1. HfSe2/MoxW1−xSe2 (x = 0.75) heterobilayer: r2SCAN+rVV10 with HSE06 band edges (remark: this method failed a lab check: barrier for holes) VBM of Mo0.75W0.25Se2 relative to HfSe2 0.318 eV
2. cubic LuIr2(100)/orthorhombic ZrO2(100): r2SCAN+rVV10 smallest cross-interface atomic separation 2.10 Å, interface dipole barrier -0.925 eV
3. P63/mmc InGaO3(11-20) on Pm-3m BaSnO3(100): r2SCAN+rVV10 with HSE06 band edges VBM of InGaO3 relative to BaSnO3 -0.192 eV, CBM of InGaO3 relative to BaSnO3 0.521 eV
4. triclinic Te3SeO8(001)/tetragonal CaCrO4(100) heterojunction: r2SCAN+rVV10 with HSE06 band edges VBM of Te3SeO8 relative to CaCrO4 0.728 eV, CBM of Te3SeO8 relative to CaCrO4 1.08 eV
5. trigonal SrZn2As2(10-11)/cubic GaAs(110) heterojunction: r2SCAN+rVV10 with HSE06 band edges VBM of SrZn2As2 relative to GaAs 0.683 eV, CBM of SrZn2As2 relative to GaAs 0.465 eV
6. hexagonal K3Bi(0001)/cubic Tl2PtCl6(111) heterojunction: r2SCAN+rVV10 with HSE06 band edges VBM of K3Bi relative to Tl2PtCl6 2.33 eV, CBM of K3Bi relative to Tl2PtCl6 -0.0560 eV
7. cubic NbN(100)/cubic MgO(100) contact: r2SCAN+rVV10 with HSE06 band edges (remark: this method failed a lab check: a barrier's change between two metals on one substrate) electron Schottky barrier 2.84 eV, hole Schottky barrier 3.86 eV
8. hexagonal Mg(10-10)/trigonal Mg3Nb6O11(0001): r2SCAN+rVV10 smallest cross-interface atomic separation 2.02 Å, interface dipole barrier 0.968 eV
9. cubic Si(100)/rhombohedral BaSnF6(01-12), fit 3: r2SCAN+rVV10 ideal work of separation (W_sep) 0.816 J/m2, smallest cross-interface atomic separation 1.64 Å, interface dipole barrier 0.247 eV
10. monoclinic MoO2(10-1)/cubic CoSi(110): r2SCAN+rVV10 ideal work of separation (W_sep) 1.59 J/m2, smallest cross-interface atomic separation 1.66 Å, ΔΦ (MoO2 relative to CoSi) -0.334 eV
11. interface of Al0.5625Ga0.4375As0.8125Sb0.1875 with GaAs, coherently strained to (001)-oriented GaAs: HSE06 + SOC CBM of GaAs relative to Al0.5625Ga0.4375As0.8125Sb0.1875 -0.254 eV, VBM of Al0.5625Ga0.4375As0.8125Sb0.1875 relative to GaAs -0.00295 eV, calculated E_g(Al0.5625Ga0.4375As0.8125Sb0.1875) 1.56 eV, calculated E_g(GaAs) 1.30 eV
12. rhombohedral NiS(10-11)/orthorhombic Ta3N5(110) contact: r2SCAN+rVV10 with HSE06 band edges (remark: this method failed a lab check: a barrier's change between two metals on one substrate) electron Schottky barrier 0.473 eV, hole Schottky barrier 1.76 eV
13. cubic TaIr3(110)/tetragonal AlGaAs2(100) [zincblende (110)]: r2SCAN+rVV10 (remark: this method failed a lab check: work of separation) ideal work of separation (W_sep) 3.61 J/m2
14. orthorhombic BaTiO3(010)/cubic CdTe(110) heterojunction: r2SCAN+rVV10 with HSE06 band edges VBM of BaTiO3 relative to CdTe -2.09 eV, CBM of BaTiO3 relative to CdTe 0.129 eV
15. orthorhombic CaH2(001)/cubic ZnTe(110): r2SCAN+rVV10 ideal work of separation (W_sep) 0.761 J/m2, smallest cross-interface atomic separation 1.69 Å, interface dipole barrier -1.93 eV
16. H in the Ag matrix (T = 900 K): DFT (r2SCAN) Gibbs free energy of grain boundary segregation 0.158 eV, strongest segregation energy -0.237 eV, misfit volume ΔV 3.13 Å^3